First-principles data

clean amorphous HfO2 after addition of HF at 0.8 nm⁻², recoil ejection of HfF from the surface, single trajectory, 27.29 eV kick to the whole HfF group along the outward normal (5 Hf-O surface bonds, Hf 2.00 Å below the topmost atom), 1.19 nm² cell at 0 K, fragment taken as the kicked atoms with the ligands they carried, less any lost on the way / r2SCAN molecular dynamics (remark: a learned potential made the glass) / Δz(t = 220.3 fs) of the outgoing fragment: 6.52 angstrom / Δz(t = 245.8 fs) of the outgoing fragment: 7.00 angstrom / Δz(t = 272.8 fs) of the outgoing fragment: 7.51 angstrom